Crystal	Space group	Functional	Result
ZnK₂I₂Br₂	Ama2	r²SCAN+rVV10	⟨V_Bader⟩(K) 22.6 Å^3; ⟨V_Bader⟩(Zn) 14.3 Å^3; ⟨V_Bader⟩(I) 52.4 Å^3; ⟨V_Bader⟩(Br) 40.0 Å^3
SnRhCa₃	Fmmm	r2SCAN	Fermi-level DOS including spin-orbit effects 0.34 per eV per atom
IrRuZnBa₃O₉	P3̄m1	r2SCAN	me* in the ab plane 4.3 mₑ
Pd₈Mn₂Te	Immm	r2SCAN	distance between the nearest palladium and tellurium atoms 2.54 angstrom; distance between the nearest manganese and palladium atoms 2.69 angstrom; NN Pd–Pd separation 2.71 angstrom
PdIrRh₂	R3̄m	r2SCAN	DOS at EF 1.22 per eV per atom
AlTlSiO₄	Pnma	r²SCAN shifted to the HSE06 gap	lowest photon energy with direct absorption coefficient α_dir ≥ 1 μm⁻¹ 5.41 eV; computed absorption threshold measured from the band-gap energy 0.59 eV; lowest photon energy with direct absorption coefficient α_dir ≥ 10 μm⁻¹ 5.90 eV; linear absorption coefficient (direct transitions, 589 nm) 0.00 per μm; ideal solar conversion efficiency of a 0.5 micron thick PV cell without phonon-assisted absorption 0.0 %
C15H10ClFO3S	P-1	r²SCAN+rVV10	energy offset between the first and second valence bands 0.10 eV
ZrNa₃F₇	Cm	HSE06	computed direct band gap 8.67 eV; computed energy gap including spin-orbit interaction 8.59 eV
Cu₂CeNa₂Te₄	C2/m	r²SCAN+rVV10	distance between the nearest copper and tellurium atoms 2.64 angstrom; distance between the nearest cerium and tellurium atoms 3.06 angstrom; distance between the nearest sodium and tellurium atoms 3.22 angstrom
Ag6HgF12	R-3	r2SCAN	E_form -1.30 eV per atom
RuTiY₂Si₂	P4̄m2	r2SCAN	electric field gradient Vzz at Ru 0.03 ×10²¹ V/m²; electric field gradient Vzz at Si -1.73 ×10²¹ V/m²; η of the EFG at Si 0.73
Ag3RuI2F6	C2/m	r2SCAN	formation energy relative to the convex hull 0.0 meV/atom; crystal binding energy relative to isolated atoms 3.23 eV per atom; ρ 5.39 g/cm³; formation energy E_f calculated with spin–orbit coupling (SOC) -1.337 eV per atom